r2SCAN meta-GGA gives an Ag2S3(100) slab in Fdd2 (12.0 Å film) an E_surf of 0.46 J m⁻².

HSEsol gives the neutral point defect Ar_i in Ba4ZnAl in P4/mmm (24-atom cell) a mean density of states in a window of roughly ±0.4 eV centred on EF of 0.727 states/eV per atom.

WC predicts that a ZrTi2Nb6(110) slab in C2/m (8.3 Å film) has a mean density of states in a window of roughly ±0.2 eV centred on EF of 1.243 states/eV per atom.

r2SCAN meta-GGA gives the neutral point defect V_Zn (site 1 of 6) in ZnO (zinc oxide) in P3m1 (36-atom cell, O-rich) a formation enthalpy of 2.79 eV.

DFT (PBEsol) gives a neutral Ga-on-As antisite in GaAl3P3As in Amm2 (32-atom cell) (remark: doubtful: the moment doesn't fit the electron count, so bands are partly filled on this k-mesh) a calculated gap between the highest occupied and lowest unoccupied levels of 0.000 eV.

PET-OMat-S (machine-learned potential) predicts that YbPd2Pt in P4/mmm has an elastic Debye temperature θD of 270.6 K.

DFT (PBEsol) gives ZrTiZnSi in F222 a lattice constant c of 7.736 Å, a mass per unit volume of 6.058 g/cm3, a ⟨dNN⟩ of 2.804 Å and a mean Si–neighbor distance (12 nearest neighbors) of 2.826 Å.

CAM-B3LYP gives the neutral point defect V_O (5-fold site) in Dion–Jacobson layered perovskite CsSr2Nb3O10 (32-atom cell) (remark: doubtful: the k-mesh, or the interpolation on it, may be too coarse) a calculated largest spacing between adjacent energy levels near the Fermi level of 3.610 eV, a total spin magnetic moment of the cell of 0.500 μ_B and a largest single-site spin moment (m_max) of 0.111 μ_B.